Computed values

compound  theory  remark  result
SiC$_2$N$_4$(110) (Pn$\bar{3}$m) with a Pr$_2$O$_3$(110) (Ia$\bar{3}$) overlayer  r2SCAN+rVV10 with HSE06 band edges  4f levels left out  valence-band edge of Pr$_2$O$_3$ above that of SiC$_2$N$_4$ 1.03 eV; conduction-band edge of Pr$_2$O$_3$ above that of SiC$_2$N$_4$ 0.52 eV
BaMg$_2$Bi$_2$(0001) (P$\bar{3}$m1) with an Al$_2$O$_3$(0001) (R$\bar{3}$c) overlayer  r2SCAN+rVV10 with HSE06 band edges  -  valence-band edge of Al$_2$O$_3$ above that of BaMg$_2$Bi$_2$ -5.07 eV; conduction-band edge of Al$_2$O$_3$ above that of BaMg$_2$Bi$_2$ 2.56 eV